First-principles data

We ran HSE06 hybrid DFT on orthorhombic MgZnBeF6 (space group Pna21, #33) and found that its net moment is 0.00 μB per atom. When orthorhombic Zr32BC24N7 (space group Pmmm, #47) is calculated with r2SCAN meta-GGA, the net moment is 0.00 μB per atom. We ran r2SCAN+rVV10 on tetragonal Ta9S (space group P4/nmm, #129) and found that its net moment is 0.00 μB per atom. When K4Hf3Ti9N16 (space group P4mm) is calculated with r2SCAN meta-GGA, the net moment is 0.00 μB per atom. When monoclinic Ir28Zn28B (space group C2/m, #12) is calculated with r2SCAN meta-GGA, the net moment is 0.00 μB per atom. When rhombohedral In3AlO6 (space group R-3, #148) is calculated with HSE06 hybrid DFT, the net moment is 0.00 μB per atom. When yavapaiite-type BaSn(PO4)2 is calculated with r2SCAN meta-GGA, the net moment is 0.00 μB per atom. We ran r2SCAN meta-GGA on Zr8O3N2 (space group C2/m) and found that its net moment is 0.00 μB per atom. When cubic Sr3V2Si3O12 (space group Ia-3d, #230) is calculated with r2SCAN+U (remark: the magnetic order is undecided), the net moment is 0.20 μB per atom. We ran r2SCAN meta-GGA on orthorhombic Cs2SrTaO4F (space group Cmcm, #63) and found that its net moment is 0.00 μB per atom. When rhombohedral Cd6AuScZrTi7O24 (space group R3, #146) is calculated with r2SCAN meta-GGA, the net moment is 0.00 μB per atom. We ran r2SCAN+rVV10 on orthorhombic BaGeN2 (space group Cmce, #64) and found that its net moment is 0.00 μB per atom.